With r2SCAN+rVV10, we obtain for cubic GeTe (111) on top of CaZn2P2 (0001) a W_sep of 0.57 J/m2, a shortest interatomic distance across the interface of 2.51 Å and an interface dipole of -0.38 eV. Calculations on Zr2Si on Si(110) with r2SCAN with HSE06 band edges (remark: this method failed its lab check) yield an n-type Schottky barrier of 0.34 eV and a p-type Schottky barrier of 0.78 eV. Calculations on amorphous Al0.6Si0.4O1.7 on InAlAs2 with r2SCAN with hybrid band edges (remark: a learned potential made the glass; this method failed its lab check) yield a conduction band offset Ec(Al0.6Si0.4O1.7) − Ec(InAlAs2) of 2.585 eV and a valence band offset Ev(InAlAs2) − Ev(Al0.6Si0.4O1.7) of 4.193 eV. Calculations on trigonal La2O3 (0001) on top of Ag3AsS3 (11-20) with r2SCAN+rVV10 with HSE06 band edges yield a valence band offset Ev(La2O3) − Ev(Ag3AsS3) of -1.29 eV and a conduction band offset Ec(La2O3) − Ec(Ag3AsS3) of 2.21 eV.